Calculated properties

galena (PbS) (space group Fm-3m, cubic), interstitial Pd atom by r2SCAN+rVV10 -> nearest-neighbour Pd–S distance, charge state 0 2.32 angstrom
Pt_4 on W(110)-(2×1)-O (0.5 ML, threefold hollow sites), minimum-energy surface-parallel geometry by r2SCAN+rVV10 -> smallest Pt-Pt separation within the cluster 2.43 angstrom, minimum distance to surface O atoms 2.32 angstrom, Bader charge transfer from the cluster to the support (positive when the cluster loses electrons) -1.30 e, cluster net spin magnetic moment from Hirshfeld analysis 0.0 Bohr magnetons, E_adh (vs. isolated cluster at its as-adsorbed geometry, positive if bound) 12.54 eV
amorphous Ga2O3, O atom (bonded to 3 Ga at 1.86 to 1.90 Å) (the 3rd highest in coupling of 4 such), defect-free, quenched sample 7 by LAK on r2SCAN geometries (remark: such values missed their lab check; a learned potential made the glass) -> ¹⁷O QCC (C_Q) 5.69 MHz
bare (0001)-oriented Ru, band of the bend of SiH bonded to three Ru (the higher in wavenumber of 2 such; one mode per cell) at the reacting site after the step SiH3(NiPr2) → SiH3* + NiPr2*, lateral cell size 1.0 nm² by r2SCAN+rVV10 (remark: such values missed their lab check in r2SCAN+rVV10; the product may have lower forms) -> harmonic frequency ω 616 cm⁻¹, harmonic wavenumber after deuteration (H → D) 456 cm⁻¹
oxidative addition RhH(CO)3(g) + CH3CH2I(g) → RhH(C2H5)I(CO)3(g) by ωB97M-V//ωB97X-D3(BJ) (remark: this method missed its lab check on transition metals' reaction enthalpies) -> ΔH_rxn at 298 K -61.2 kJ/mol, ΔG of reaction at 100 °C and 1 bar 7.6 kJ/mol, ΔG of reaction at 200 °C and 1 bar 27.0 kJ/mol, ΔG of reaction at 300 °C and 1 bar 46.4 kJ/mol, ΔG of reaction at 400 °C and 1 bar 65.8 kJ/mol
a single Y adatom on bare GaN(10-10) by rev-vdW-DF2 (remark: the same calculation in r2SCAN+rVV10 missed its lab check on metal adatoms; the adatom is metastable, as it's lower once it enters or rearranges the surface) -> adatom adsorption energy, E_ads = E(slab+atom) − E(slab) − E(atom) -4.995 eV
reaction Rh(EtCp)* + O* → Rh(cyclo[C(CHCH3)CHCHCHCH])* + OH* on Rh(100) by harmonic transition-state theory on r2SCAN+rVV10//rev-vdW-DF2 (remark: the same calculation in rev-vdW-DF2 missed its lab check on barriers; the barrier may be too low, as DFT didn't follow the whole path) -> log10 of the forward rate constant in s⁻¹ at 200 °C, per site at unit coverages 3.3, log10 of the forward rate constant in s⁻¹ at 300 °C, per site at unit coverages 5.0, log10 of the forward rate constant in s⁻¹ at 400 °C, per site at unit coverages 6.1
the reaction SiHCl3* → SiHCl2* + Cl* on Ru/Si-terminated CsCl-type RuSi(110) precovered with 14.4 Si per nm², 0.97 nm² cell by harmonic transition-state theory on RPBE//rev-vdW-DF2 (remark: the surface itself rearranges; the reactant is unbound in this method, so this means little) -> lg(k_fwd/s⁻¹) at 200 °C 2.0, lg(k_fwd/s⁻¹) at 300 °C 3.8, lg(k_fwd/s⁻¹) at 400 °C 5.1
vacant Ga site near the interface of pseudomorphic Al0.25Ga0.75N on GaN(0001), 6.1 Å into the Al0.25Ga0.75N from interface 2, the N-face (000-1) of GaN against Al0.25Ga0.75N, site bonded to 4 N by HISS (remark: one site in one model; the defect moves or rebonds away from this site; includes a wider rearrangement of the stack; not converged with the cell's size; a broken-symmetry spin state; the same calculation in HSE06 missed its lab check) -> spacing of the (q/q−1) and (q+1/q) charge transition levels, U_eff = ε(q/q−1) − ε(q+1/q), at q = +2 -1.02 eV
c-Si, substitutional Sn next to an interstitial Cu atom, charge 0, spin 1/2, about C2v symmetry, nucleus: Cu with 9 Si at 2.44 to 2.79 Å and 1 Sn at 2.77 Å, part of the defect and with the most spin by DD-PBE0 on HSE06 geometries (remark: transition-metal guests' couplings missed their lab check; probably depends on the cell's size) -> ⁶³Cu isotropic hyperfine constant 1354 MHz, axial hyperfine parameter b of copper-63 (A∥ = a_iso + 2b) 0.14 MHz
quartz (SiO2) (space group P3221, trigonal), Hf substituting for Si next to an O interstitial, charge-state-specific ground-state geometry by DD-r2SCAN (remark: depends on the cell's size; not checked against measurements) -> pressure derivative of the (-1/-2) level position above the valence-band maximum 90 meV/GPa, pressure coefficient of EC − ε(-1/-2) 39 meV/GPa
the reaction CHCHCC* → CCHCC* + H* on Al/Ru-terminated RuAl(110) by harmonic transition-state theory on optB88-vdW//rev-vdW-DF2 (remark: the same calculation in rev-vdW-DF2 missed its lab check on barriers) -> lg(k_fwd/s⁻¹) at 200 °C 5.7, lg(k_fwd/s⁻¹) at 300 °C 7.0, lg(k_fwd/s⁻¹) at 400 °C 8.0, log10 of the site-normalized backward rate constant in s⁻¹ at unit coverages, 300 °C 6.9
zincblende SiGe, interstitial vanadium atom, an ordered alloy, charge +1, spin 2, about Td symmetry, nucleus: Si with 4 Ge at 2.40 Å, 6.06 Å from the atom with the most spin, mean of 12 alike by r2SCAN on HSE06 geometries (remark: the ground state is unsure; a mean over unlike nuclei or directions) -> spin density integrated over the atom's Voronoi cell 0.009 electrons
atomically adsorbed fluorine on SiCl-covered TaSi2(10-12) (Si-terminated, initial SiCl coverage 2.6/nm²), simulation cell of 1.53 nm² in the surface plane by rev-vdW-DF2 (remark: this method missed its lab check on clean surfaces) -> binding energy to the surface (negative if bound) -5.14 eV, adsorption energy difference from the bare surface (positive if weaker) -0.04 eV
NbC (space group Fm-3m), Si migration by the vacancy mechanism, on C's site, paired with a vacancy of C by RPBE on r2SCAN geometries (remark: not checked against measurements; the ideal crystal is unstable in this method) -> solute–vacancy binding enthalpy at 0 K (positive when the pair is bound) -0.02 eV
the aqueous equilibrium [Sc(C6H4O2)(H2O)4]⁺ ⇌ [Sc(C6H4O2)(OH)(H2O)3] + H⁺, ligand, in any protonation state: catecholate by LC-ωPBE-D3(BJ)/SMD//B3LYP-D4 with no outer waters and a literature proton hydration energy (remark: the same calculation in ωB97M-V/SMD missed its lab check; the method's mean absolute error on like measurements is 4.1 log units) -> acid dissociation constant (pKa) at 25 °C 7.3